Calculated properties

Formula & System & Functional & Remark & Result \\
\hline
clean W(110) surface & surface W atom (bonded to 10 W, and to O of the adsorbate; 0.1 Å above the adsorbate-free surface's top heavy atom; one of 6 alike) beside intact adsorbed RuO4, surface coverage 0.88 nm⁻² & RPBE ΔSCF on r2SCAN+rVV10 geometries & its lab check passed, but had no case like this; partly dissociated, with a bond stretched by over 18%; at best metastable, as a reacted form is lower & tungsten 4f7/2 electron binding energy below the Fermi level after calibration against a single experimental peak 31.39 eV; W 4f7/2 binding energy shift relative to the substrate peak 0.00 eV \\
W(110)/amorphous HfO2/W(110) with an excess of 6.2 O atoms nm⁻² & W atom (bonded to 2 O at 2.04 to 2.09 Å and 8 W at 2.64 to 3.26 Å; in the electrode's outer plane) in a stack & LAK ΔSCF on r2SCAN geometries & atoms' shifts narrowly missed their lab check; one small model of the interface; the stack has a lower, rebuilt form & W 4f7/2 CEBE (zero at E_F, scale calibrated to one measured line) 31.52 eV; XPS binding-energy shift of W 4f referenced to the average line in the electrode's interior 0.36 eV \\
W(110)/amorphous Al2O3/W(110) with an excess of 6.2 O atoms nm⁻² & W atom (bonded to 2 O at 2.03 to 2.17 Å and 8 W at 2.62 to 3.20 Å; 4.6 Å from the defect's centre; in the electrode's outer plane) at Cl on O's site (1.8 Å into the amorphous Al2O3 from the electrode's outer plane) in a stack & PBEsol ΔSCF on r2SCAN geometries & atoms' shifts narrowly missed their lab check; one small model of the interface; the stack has a lower, rebuilt form; includes a wider rearrangement of the stack; atoms move off their sites & W 4f7/2 CEBE (zero at E_F, scale calibrated to one measured line) 31.19 eV; W 4f XPS peak shift on the binding-energy scale, measured from the mean position inside the defect-free electrode 0.03 eV; initial-state W 4f CLS vs. the mean electrode-interior line without the defect 0.09 eV; final-state shift ΔE_final(W 4f) from the defect-free electrode-interior average -0.06 eV \\
orthorhombic Hf0.5Zr0.5O2 capacitor with W(001) electrodes and 6.0 excess oxygen atoms per nm² & W atom (bonded to 1 H at 2.02 Å, 1 O at 2.05 Å and 8 W at 2.62 to 3.43 Å; bonded to the added H; in the electrode's outer plane that the polarization points towards) at H on O's site (1.1 Å outside the electrode's outer plane that the polarization points towards) in a stack & PBEsol ΔSCF on r2SCAN geometries & atoms' shifts narrowly missed their lab check; one small model of the interface; the stack has a lower, rebuilt form; includes a wider rearrangement of the stack & W 4f7/2 CEBE (zero at E_F, scale calibrated to one measured line) 31.22 eV; W 4f XPS peak shift on the binding-energy scale, measured from the mean position inside the defect-free electrode 0.17 eV; initial-state W 4f CLS vs. the mean electrode-interior line without the defect 0.39 eV; final-state shift ΔE_final(W 4f) from the defect-free electrode-interior average -0.22 eV \\
pristine (001) facet of C54-type TiSi2 & W atom (bonded to 6 C, and to Si of the surface) of intact adsorbed W(CO)6, surface coverage 0.64 nm⁻² & RPBE ΔSCF on r2SCAN+rVV10 geometries & its lab check passed, but had no case like this; the thin slab distorts; the surface is metastable, as it has a lower form; its calibration, in a metal, may not carry over; at best metastable, as a reacted form is lower; less sure for a transition metal in a compound & tungsten 4f7/2 electron binding energy below the Fermi level after calibration against a single experimental peak 31.27 eV \\